DFT results

[DFT-PBEsol] BiGaS₃ in No. 161, at 0.5 GPa (remark: doubtful): mean distance to the nearest neighbour = 2.446 Å
[DFT-PBEsol] rhombohedral Sb in R-3m, +6.75% shear strain between [0001] and [1-100]: mean distance to the nearest neighbour = 2.909 Å, shortest distance from Sb to its first shell of neighbours = 2.909 Å, longest distance from Sb to its first shell of neighbours = 3.502 Å
[DFT-PBE] HgAu₂SiS₄, 2D form: mean distance to the nearest neighbour = 2.255 Å, height between the outermost atoms = 4.933 Å, lattice constant a = 6.749 Å, lattice constant b = 7.787 Å, mean distance from the Hg site to its 6 nearest neighbours = 2.817 Å
[DFT-r2SCAN] ZrGeO₄ in No. 119, +3% biaxial strain in the (110) plane, other dimensions held: mean distance to the nearest neighbour = 1.966 Å, shortest distance from O to its first shell of neighbours = 1.920 Å, longest distance from O to its first shell of neighbours = 2.454 Å
[DFT-PBEsol] zinc-blende BP in F-43m, -4.5% uniaxial strain along [111], other dimensions held: mean distance to the nearest neighbour = 1.897 Å, shortest distance from P to its first shell of neighbours = 1.897 Å, longest distance from P to its first shell of neighbours = 1.940 Å
[DFT-PBE] ordered Hg₀.₅Zn₀.₅Se₀.₂₅Te₀.₇₅ in No. 6, +2% biaxial strain in the (001) plane, other dimensions held: mean distance to the nearest neighbour = 2.694 Å, shortest distance from Zn to its first shell of neighbours = 2.498 Å, longest distance from Zn to its first shell of neighbours = 2.777 Å
[DFT-PBEsol] HfSiSe in No. 129, on the lattice of HfSiS: mean distance to the nearest neighbour = 2.597 Å, mean distance from the Se site to its 5 nearest neighbours = 2.691 Å
[DFT-PBE] Pb₄C₃Ge in No. 215, +1.5% uniaxial strain along [110], other dimensions held: mean distance to the nearest neighbour = 2.421 Å, shortest distance from Ge to its first shell of neighbours = 2.624 Å, longest distance from Ge to its first shell of neighbours = 2.629 Å
[DFT-PBEsol] BaMg₄ in No. 139, on the lattice of BaAl4: mean distance to the nearest neighbour = 2.817 Å, mean distance from the Mg site to its first shell of neighbours = 2.703 Å
[DFT-r2SCAN] ordered Ta₀.₅Nb₀.₅N in No. 6, +2% uniaxial strain along [100], other dimensions held: mean distance to the nearest neighbour = 2.089 Å, shortest distance from Nb to its first shell of neighbours = 2.181 Å, longest distance from Nb to its first shell of neighbours = 2.208 Å
[DFT-PBE] CuInSTe in I212121, +1.2% shear strain between [100] and [010]: mean distance to the nearest neighbour = 2.471 Å, shortest distance from Te to its first shell of neighbours = 2.630 Å, longest distance from Te to its first shell of neighbours = 2.805 Å
[DFT-PBE] BeHg₂Cd₂Te₅ in No. 160, on the lattice of BeHg2Zn2Te5: mean distance to the nearest neighbour = 2.670 Å, mean distance from the Cd site to its 4 nearest neighbours = 2.763 Å